Relaxed structures from a DFT study of the reaction Br* + H* → HBr(g) (recombinative desorption) at two neighbouring rebonded atoms at a step's foot (Ge-Br and Ge-H) on otherwise Cl-covered Si(001)-2×1 with rebonded SB steps

They can include metastable forms and reference structures, such as a clean host or a free molecule. Learned potentials proposed many of the starting structures, and made any amorphous part.

A slab (BrCl26Ge2H65Si202), relaxed in r2SCAN+rVV10 with the first 128 atoms held:
296
Lattice="15.3748 0 0 0 30.7495 0 0 0 22.5" pbc="T T F"
H 1.922 0.789 6
H 5.766 0.789 6
H 9.609 0.789 6
H 13.453 0.789 6
H 1.922 3.055 6
H 5.766 3.055 6
H 9.609 3.055 6
H 13.453 3.055 6
H 1.922 4.633 6
H 5.766 4.633 6
H 9.609 4.633 6
H 13.453 4.633 6
H 1.922 6.899 6
H 5.766 6.899 6
H 9.609 6.899 6
H 13.453 6.899 6
H 1.922 8.476 6
H 5.766 8.476 6
H 9.609 8.476 6
H 13.453 8.476 6
H 1.922 10.742 6
H 5.766 10.742 6
H 9.609 10.742 6
H 13.453 10.742 6
H 1.922 12.32 6
H 5.766 12.32 6
H 9.609 12.32 6
H 13.453 12.32 6
H 1.922 14.586 6
H 5.766 14.586 6
H 9.609 14.586 6
H 13.453 14.586 6
H 1.922 16.164 6
H 5.766 16.164 6
H 9.609 16.164 6
H 13.453 16.164 6
H 1.922 18.43 6
H 5.766 18.43 6
H 9.609 18.43 6
H 13.453 18.43 6
H 1.922 20.007 6
H 5.766 20.007 6
H 9.609 20.007 6
H 13.453 20.007 6
H 1.922 22.273 6
H 5.766 22.273 6
H 9.609 22.273 6
H 13.453 22.273 6
H 1.922 23.851 6
H 5.766 23.851 6
H 9.609 23.851 6
H 13.453 23.851 6
H 1.922 26.117 6
H 5.766 26.117 6
H 9.609 26.117 6
H 13.453 26.117 6
H 1.922 27.695 6
H 5.766 27.695 6
H 9.609 27.695 6
H 13.453 27.695 6
H 1.922 29.961 6
H 5.766 29.961 6
H 9.609 29.961 6
H 13.453 29.961 6
Si 1.922 1.922 6.968
Si 5.766 1.922 6.968
Si 9.609 1.922 6.968
Si 13.453 1.922 6.968
Si 1.922 5.766 6.968
Si 5.766 5.766 6.968
Si 9.609 5.766 6.968
Si 13.453 5.766 6.968
Si 1.922 9.609 6.968
Si 5.766 9.609 6.968
Si 9.609 9.609 6.968
Si 13.453 9.609 6.968
Si 1.922 13.453 6.968
Si 5.766 13.453 6.968
Si 9.609 13.453 6.968
Si 13.453 13.453 6.968
Si 1.922 17.297 6.968
Si 5.766 17.297 6.968
Si 9.609 17.297 6.968
Si 13.453 17.297 6.968
Si 1.922 21.14 6.968
Si 5.766 21.14 6.968
Si 9.609 21.14 6.968
Si 13.453 21.14 6.968
Si 1.922 24.984 6.968
Si 5.766 24.984 6.968
Si 9.609 24.984 6.968
Si 13.453 24.984 6.968
Si 1.922 28.828 6.968
Si 5.766 28.828 6.968
Si 9.609 28.828 6.968
Si 13.453 28.828 6.968
Si 0 1.922 8.327
Si 3.844 1.922 8.327
Si 7.687 1.922 8.327
Si 11.531 1.922 8.327
Si 0 5.766 8.327
Si 3.844 5.766 8.327
Si 7.687 5.766 8.327
Si 11.531 5.766 8.327
Si 0 9.609 8.327
Si 3.844 9.609 8.327
Si 7.687 9.609 8.327
Si 11.531 9.609 8.327
Si 0 13.453 8.327
Si 3.844 13.453 8.327
Si 7.687 13.453 8.327
Si 11.531 13.453 8.327
Si 0 17.297 8.327
Si 3.844 17.297 8.327
Si 7.687 17.297 8.327
Si 11.531 17.297 8.327
Si 0 21.14 8.327
Si 3.844 21.14 8.327
Si 7.687 21.14 8.327
Si 11.531 21.14 8.327
Si 0 24.984 8.327
Si 3.844 24.984 8.327
Si 7.687 24.984 8.327
Si 11.531 24.984 8.327
Si 0 28.828 8.327
Si 3.844 28.828 8.327
Si 7.687 28.828 8.327
Si 11.531 28.828 8.327
Si 0 3.843 9.632
Si 3.844 3.843 9.632
Si 7.687 3.843 9.632
Si 11.531 3.843 9.632
Si 3.861 11.528 9.621
Si 7.671 11.527 9.623
Si 11.548 11.53 9.62
Si 15.358 11.529 9.619
Si 3.86 26.909 9.619
Si 7.671 26.909 9.619
Si 11.547 26.909 9.619
Si 15.359 26.909 9.619
Si 3.867 15.382 9.669
Si 7.664 15.381 9.67
Si 11.556 15.381 9.669
Si 15.35 15.381 9.669
Si 3.876 19.219 9.708
Si 7.655 19.219 9.708
Si 11.564 19.219 9.708
Si 15.343 19.219 9.708
Si 3.868 23.056 9.669
Si 7.663 23.056 9.669
Si 11.556 23.056 9.669
Si 15.351 23.056 9.669
Si -0.001 7.718 9.787
Si 3.843 7.717 9.787
Si 7.684 7.719 9.789
Si 11.536 7.717 9.787
Si 3.845 30.717 9.788
Si 7.686 30.717 9.789
Si 11.533 30.717 9.788
Si 15.373 30.718 9.789
Si 1.92 11.514 10.886
Si 9.611 11.514 10.887
Si 1.922 26.921 10.885
Si 9.609 26.922 10.884
Si 1.922 3.842 10.953
Si 5.765 3.841 10.954
Si 9.609 3.841 10.953
Si 13.453 3.842 10.953
Si 5.765 11.581 10.966
Si 13.454 11.585 10.958
Si 1.921 15.39 10.953
Si 9.611 15.388 10.955
Si 1.922 19.218 11.003
Si 9.61 19.219 11.002
Si 1.922 23.047 10.954
Si 9.609 23.048 10.953
Si 5.765 26.85 10.957
Si 13.453 26.85 10.957
Si 5.764 15.429 11.071
Si 13.453 15.428 11.072
Si 5.765 23.008 11.071
Si 13.453 23.008 11.071
Si 1.921 7.765 11.225
Si 5.76 7.775 11.233
Si 9.611 7.758 11.22
Si 13.456 7.783 11.234
Si 5.765 19.219 11.167
Si 13.453 19.22 11.167
Si 1.922 30.669 11.224
Si 5.765 30.651 11.233
Si 9.61 30.669 11.224
Si 13.453 30.652 11.234
Si 1.921 13.418 12.185
Si 9.611 13.418 12.192
Si 1.922 25.019 12.186
Si 9.609 25.019 12.186
Si 5.761 13.476 12.345
Si 13.451 13.474 12.344
Si 1.922 17.276 12.309
Si 9.611 17.278 12.308
Si 1.922 21.161 12.308
Si 9.61 21.162 12.308
Si 5.766 24.962 12.342
Si 13.453 24.963 12.341
Si 1.922 1.99 12.424
Si 5.764 1.982 12.422
Si 9.61 1.989 12.424
Si 13.453 1.985 12.423
Si 1.922 5.694 12.425
Si 5.765 5.696 12.425
Si 9.608 5.692 12.424
Si 13.454 5.7 12.421
Si 1.917 9.843 12.525
Si 9.634 9.833 12.505
Si 5.723 9.857 12.548
Si 13.471 9.872 12.542
Si 5.765 17.275 12.547
Si 13.454 17.276 12.546
Si 5.765 21.163 12.547
Si 13.454 21.163 12.547
Si 1.922 28.591 12.524
Si 5.765 28.563 12.547
Si 9.609 28.592 12.523
Si 13.453 28.563 12.547
Si -0.001 2.628 13.632
Si 3.845 2.628 13.633
Si 7.686 2.625 13.63
Si 11.533 2.63 13.633
Si 7.686 5.05 13.634
Si 3.844 5.054 13.634
Si 11.533 5.056 13.629
Si 15.373 5.054 13.632
Si 0.052 13.131 13.582
Si 3.787 13.131 13.585
Si 11.479 13.149 13.593
Si 7.737 13.181 13.59
Si 0.052 25.306 13.583
Si 3.792 25.306 13.582
Si 7.739 25.308 13.582
Si 11.48 25.308 13.582
Si 0.02 10.627 13.73
Si 3.805 10.628 13.742
Ge 7.707 10.63 13.739
Si 0.019 27.809 13.735
Si 3.824 27.809 13.735
Si 7.707 27.81 13.735
Si 11.512 27.81 13.735
Ge 11.524 10.611 13.796
Si 0.104 17.181 13.801
Si 3.739 17.18 13.802
Si 7.793 17.196 13.8
Si 11.428 17.191 13.801
Si 0.105 21.257 13.801
Si 3.739 21.257 13.801
Si 7.792 21.264 13.8
Si 11.427 21.262 13.8
Si 0.7 15.066 14.904
Si 3.14 15.066 14.905
Si 8.395 15.098 14.917
Si 10.834 15.085 14.911
Si 0.702 23.372 14.904
Si 3.142 23.372 14.904
Si 8.389 23.376 14.904
Si 10.83 23.376 14.904
Si 0.706 19.219 14.977
Si 3.138 19.219 14.978
Si 8.394 19.231 14.978
Si 10.826 19.228 14.978
H 11.506 10.091 15.235
Cl 0 1.913 15.565
Cl 3.844 1.912 15.566
Cl 7.687 1.905 15.562
Cl 11.531 1.916 15.566
Cl 7.686 5.749 15.571
Cl 0 5.766 15.566
Cl 3.843 5.771 15.566
Cl 11.531 5.783 15.559
Cl 3.804 9.939 15.685
Cl 15.349 9.937 15.678
Cl 0.018 28.501 15.68
Cl 3.826 28.502 15.679
Cl 7.705 28.502 15.679
Cl 11.514 28.503 15.679
Br 7.816 9.828 15.922
Cl 0.04 15.091 16.858
Cl 3.8 15.091 16.859
Cl 7.732 15.119 16.869
Cl 11.496 15.112 16.865
Cl 0.035 19.218 16.927
Cl 3.809 19.219 16.928
Cl 7.722 19.225 16.927
Cl 11.497 19.225 16.927
Cl 0.043 23.346 16.858
Cl 3.802 23.347 16.858
Cl 7.729 23.349 16.857
Cl 11.489 23.349 16.858
